Computed values

According to PET-OMAD-S (machine-learned potential), intermetallic CaLa2Zr in P-3m1, no. 164 has a cell volume per atom of 32 Å^3/atom.
According to GGA-PBEsol, ordered In0.75Ga0.25As in Cm, no. 8 has a cell volume per atom of 27 Å^3/atom.
At the r²SCAN level, PbSiGe2 in P-4m2, no. 115 shows an electronic density of states near the Fermi level (within about 0.2 eV) of 0.056 states/eV per atom.
According to PBE+D3(BJ), Pb2CaI6 in P3m1 has an electron band mass of 0.35 m_e.
At the rSCAN level, SnMoTe4 (tin molybdenum telluride) in P2/m, no. 10 shows an electronic density of states near the Fermi level (within about 0.2 eV) of 0.606 states/eV per atom.
At the r2SCAN+D3(BJ) level, Sn5CuO6 (tin copper oxide) in P4mm, no. 99 (under 4 GPa pressure) shows an a-axis lattice constant of 3.761 Å, a unit-cell parameter c of 12.94 Å, a D_calc of 6.830 g/cc, a nearest-neighbor distance averaged over all atoms of 2.131 Å and an average Cu-site bond length (4 nearest neighbors) of 1.923 Å.
According to PET-MAD-S 1.6 (machine-learned potential), Cd2Sn2STe3 in Pmmm, no. 47 has a minimum optical phonon frequency ω_min at the Γ point (imaginary modes negative) of -72.78 1/cm.
According to GGA-PBEsol, ordered Ta0.375Nb0.625N in P3m1, no. 156 (under uniaxial strain of +1% in the [0001] direction) has an electronic density of states near the Fermi level (within about 0.4 eV) of 0.099 states/eV per atom, a strain energy of 2.445 meV atom⁻¹ and a uniaxial stress (+ tensile, − compressive) of 7.568 GPa.